Q: What does r2SCAN-L give for CuAuSn (#216)?
A: The atomic volume is 19.5 Å³ per atom.

Task: estimate the MACE-MPA-0 (machine-learned potential) result for Ag₂Au₂SnSb (#99).
Answer: Voigt–Reuss–Hill shear modulus 15.13 GPa, modulus of elasticity (Hill average) 42.45 GPa, elastic constant C11 81.94 GPa, elastic constant C12 70.45 GPa, elastic constant C13 62.64 GPa and elastic constant C33 99.79 GPa

Q: What does PET-OMat-S (machine-learned potential) give for V₂MoRu (#225)?
A: The atomic volume is 14.0 Å³ per atom.

Q: What does HSE06+D3(BJ) give for Ca₄O₄BrCl₃ (#8)?
A: The highest phonon frequency at q = 0 for the cell used in the calculation is 964.7 cm⁻¹ and the E_mix (ref. CaOCl and CaOBr, both C2/m) is 1.211 meV per atom.

Q: What does BEEF-vdW give for paramelaconite (Cu₄O₃)?
A: The net magnetization is 0.15 μ_B/atom.

Q: What does GW (G0W0 from PBEsol) give for B2 VRu (under uniaxial strain of +3% in the [111] direction)?
A: The calculated band gap Eg is 0.00 eV.
When unstrained VRu (CsCl type, Pm-3m) is measured, the band gap is 0 eV (a metal, no gap).

Q: What does HSE06 give for HgZn4Te5 (R3m) (at 1.5 GPa)?
A: The calculated band gap Eg is 1.40 eV.

Task: estimate the LDA result for HgSc₄Sb₄S (#160).
Answer: orientationally averaged effective hole mass (harmonic average) 0.959 m_0

Q: What does SevenNet-0 (machine-learned potential) give for Ga₃AlAs₂Sb₂ (#160)?
A: The enthalpy of formation is -0.24 eV per atom.

Task: estimate the r²SCAN result for LaInS₃ (#62).
Answer: crystallographic density Dx 4.922 g/cc, average nearest-neighbor distance 2.648 Å, cell parameter a 7.353 Å, lattice parameter b 9.641 Å, unit cell dimension c 6.661 Å and average distance from La to its 6 nearest neighbors 2.959 Å
Measurements on LaInS3 (orthorhombic, Pbam) find a density of 4.73 g/cm³ (directly measured density).

Task: estimate the SevenNet-0+D3(BJ) (machine-learned potential) result for Ga₂Te₄S (#12).
Answer: atomic volume 29.3 Å³ per atom

Task: estimate the r²SCAN result for V3B4 (Immm) (on the lattice of Ti3B4).
Answer: D(E) averaged from about 0.2 eV below to about 0.2 eV above EF 0.488 states/eV per atom